formula	system	functional	remark	lowest-formation-energy charge state with the Fermi level at the valence band edge of amorphous InGaZn4O7 [e]	q(E_F = E_CBM), a-InGaZn4O7 [e]
nitrogen interstitial near the heterointerface of an amorphous HfO2 film on amorphous InGaZn4O7	0.6 Å into the amorphous HfO2 from interface 2, bonded to 3 O at charge +5, bonded to 1 Hf + 1 In + 1 O + 1 Zn at charge -1	TASK	one site in one model; shallow levels aren't counted; includes a wider rearrangement of the stack; the defect moves or rebonds away from this site; its depth differs with its charge	5	-1